Calculated properties

With PBEsol on r²SCAN+rVV10 geometries, we obtain for the Al-on-Hf substitutional defect at a head-to-tail 90° domain wall parallel to (011) in polar o-phase (Pca21) HfO2 ((a,c,b) twin with b↔c, q = -1 defect at (0, 0, 0) in nonpolar parent cell coordinates, DW area 74 Å² per defect) (remark: not checked against measurements; the periodic cell distorts the wall's potential step; the wall slides freely from some places; uncorrected for its images' field, which can attract the wall) a trapping energy of the defect at the domain wall, positive if attractive of 0.274 eV.
Calculations on Ce on the Zr sublattice at the 180° domain boundary on (010) in polar orthorhombic ZrO2 (Pca2_1, No. 29) (wall without tetragonal-mode reversal or polar-layer shift, one q = 0 defect per 54 Å² of wall, located at (0, 0, 0) in the non-polar parent cell) with r²SCAN on r²SCAN+rVV10 geometries (remark: not checked against measurements) yield a trapping energy of the defect at the domain wall, positive if attractive of 0.246 eV and an abs(E_domain 1 − E_domain 2) of the defect of 0.003 eV.
With r²SCAN on r²SCAN+rVV10 geometries, we obtain for wurtzite GaN with Zr replacing Ga at the 180° domain wall on (10-10) (zigzag inversion domain boundary (IDB*), charge state q = +1, one defect per 99 Å² of wall) (remark: not checked against measurements; uncorrected for its images' field, which can attract the wall) a trapping energy of the defect at the domain wall, positive if attractive of 0.072 eV and an abs(E_domain 1 − E_domain 2) of the defect of 0.000 eV.
With HSE06 on r²SCAN+rVV10 geometries, we obtain for Fe in place of Ti paired with a vacancy of O at the head-to-tail 90° domain wall on (101) in tetragonal PbTiO3 (charge +1, defect at (0.5, 0.5, 0.5) and (0, 0.5, 0.5) of the non-polar parent's cell, one defect per 89 Å² of wall) (remark: not checked against measurements; the periodic cell distorts the wall's potential step; uncorrected for its images' field, which can attract the wall) a trapping energy of the defect at the domain wall, positive if attractive of 0.171 eV and an abs(E_domain 1 − E_domain 2) of the defect of 0.159 eV.
Calculations on F in place of O at the 180° domain wall on (11-20) in R3c LiNbO3 (the Y wall, charge +1, defect at (0.25, 0.625, 0.875) of the non-polar parent's rhombohedral cell, one defect per 82 Å² of wall) with PBEsol on r²SCAN+rVV10 geometries (remark: not checked against measurements; uncorrected for its images' field, which can attract the wall) yield a trapping energy of the defect at the domain wall, positive if attractive of -0.021 eV and an abs(E_domain 1 − E_domain 2) of the defect of 0.016 eV.
With HSE06 on r²SCAN+rVV10 geometries, we obtain for wurtzite AlN with Zr replacing Al at the 180° domain wall on (11-20) (inversion domain boundary of armchair type, q = +1, areal defect density 1/(107 Å²)) (remark: not checked against measurements; uncorrected for its images' field, which can attract the wall) a trapping energy of the defect at the domain wall, positive if attractive of 0.052 eV and an abs(E_domain 1 − E_domain 2) of the defect of 0.000 eV.
Calculations on Y on the Hf sublattice at the 180° domain boundary on (110) in polar orthorhombic HfO2 (Pca2_1, No. 29) (with the tetragonal pattern reversed and the polar layers in register, charge -1, defect at (0, 0, 0) of the non-polar parent's cell, one defect per 73 Å² of wall) with r²SCAN on r²SCAN+rVV10 geometries (remark: not checked against measurements; uncorrected for its images' field, which can attract the wall) yield a trapping energy of the defect at the domain wall, positive if attractive of 0.050 eV and an abs(E_domain 1 − E_domain 2) of the defect of 0.001 eV.
With PBEsol on r²SCAN+rVV10 geometries, we obtain for O in place of N at the 180° domain wall on (21-30) in wurtzite GaN (an IDB* with a kink every 2½ cells, whose step moves those kinks, charge +1, one defect per 87 Å² of wall) (remark: not checked against measurements; uncorrected for its images' field, which can attract the wall) a trapping energy of the defect at the domain wall, positive if attractive of 0.190 eV and an abs(E_domain 1 − E_domain 2) of the defect of 0.000 eV.
Calculations on Si on the Zr sublattice at the 180° domain boundary on (100) in polar orthorhombic ZrO2 (Pca2_1, No. 29) (wall without tetragonal-mode reversal or polar-layer shift, one q = 0 defect per 51 Å² of wall, located at (0, 0, 0) in the non-polar parent cell) with LDA on r²SCAN+rVV10 geometries (remark: not checked against measurements; the defect partly reverses its neighbours; the two domains differ here, though by symmetry they shouldn't; the wall slides freely from some places; the fixed cell favours places midway through a step) yield a trapping energy of the defect at the domain wall, positive if attractive of 0.498 eV.
With HSE06 on r²SCAN+rVV10 geometries, we obtain for Ta in place of Hf paired with N in place of O at the 180° domain wall on (010) in polar orthorhombic (Pca21) HfO2 (opposite sign of tetragonal distortion in the two domains, no polar-layer offset, local Pbca structure, defect of charge 0 at fractional coordinates (0, 0, 0) and (0.25, -0.25, 0.25) of the paraelectric parent, 3-coordinated oxygen site, wall area 53 Å² per defect) (remark: not checked against measurements) a trapping energy of the defect at the domain wall, positive if attractive of 0.092 eV and an abs(E_domain 1 − E_domain 2) of the defect of 0.000 eV.
Calculations on a proton sitting on O at the 180° domain wall parallel to (100) in the polar orthorhombic Pca2₁ phase of HfO2 (with the tetragonal pattern reversed and the polar layers in register, charge +1, defect at (0.25, 0.75, 0.25) of the non-polar parent's cell, 3-fold O site, one defect per 51 Å² of wall) with HSE06 on r²SCAN+rVV10 geometries (remark: not checked against measurements; uncorrected for its images' field, which can attract the wall) yield a trapping energy of the defect at the domain wall, positive if attractive of 0.376 eV and an abs(E_domain 1 − E_domain 2) of the defect of 0.005 eV.
Calculations on wurtzite AlN with As replacing N at the 180° domain wall on (10-10) (zigzag inversion domain boundary (IDB*), charge state q = 0, one defect per 185 Å² of wall) with r²SCAN+rVV10 (remark: not checked against measurements; a deeper place may be missing) yield a trapping energy of the defect at the domain wall, positive if attractive of 0.051 eV.
Calculations on substitutional Y on the Zr site with a paired O vacancy at the 180° domain boundary on the (010) plane in polar Pca2₁ ZrO2 (X2^- mode keeps its sign across the DW, polar layers unshifted, q = +1, pair at (0, 0, 0) and (-0.25, -0.25, -0.25) in the nonpolar reference cell, O_3c site, 1 pair/54 Å² of DW) with r²SCAN+rVV10 (remark: not checked against measurements; the defect's form is only metastable; the wall slides freely from some places; uncorrected for its images' field, which can attract the wall) yield a trapping energy of the defect at the domain wall, positive if attractive of 1.229 eV.
Calculations on Mn_Ti–V_O at the 180° (100) DW in t-PbTiO3 (with a and b clamped to SrTiO3, charge 0, defect at (0.5, 0.5, 0.5) and (0.5, 0, 0.5) of the non-polar parent's cell, one defect per 65 Å² of wall) with HSE06 on r²SCAN+rVV10 geometries (remark: not checked against measurements) yield a trapping energy of the defect at the domain wall, positive if attractive of 0.529 eV and an abs(E_domain 1 − E_domain 2) of the defect of 0.001 eV.
Calculations on substitutional La on the Hf site with a paired O vacancy at the 180° domain boundary on the (100) plane in polar Pca2₁ Hf0.5Zr0.5O2 (opposite tetragonal pattern in the two domains, no polar-layer offset, cation species alternating plane by plane along [001], defect complex of charge +1 at fractional coordinates (0, 0, 0) and (0.25, -0.25, 0.25) of the nonpolar parent phase, 3-fold oxygen site, one complex per 51 Å² of wall) with r²SCAN+rVV10 (remark: not checked against measurements; the defect changes its form as the wall passes; a layer can be half reversed, so the wall's places are only nominal; the defect's form is only metastable; the wall slides freely from some places; uncorrected for its images' field, which can attract the wall) yield a trapping energy of the defect at the domain wall, positive if attractive of 1.406 eV.
Calculations on Y_Al–O_N pair at the 180° (11-20) domain wall in wurtzite AlN (armchair IDB, q = +1, defect sites (0.333, 0.667, 0) and (-0.333, 0.333, 0) in the nonpolar reference cell, 1 complex per 107 Å² of boundary) with LDA on r²SCAN+rVV10 geometries (remark: not checked against measurements; uncorrected for its images' field, which can attract the wall) yield a trapping energy of the defect at the domain wall, positive if attractive of 0.145 eV and an abs(E_domain 1 − E_domain 2) of the defect of 0.000 eV.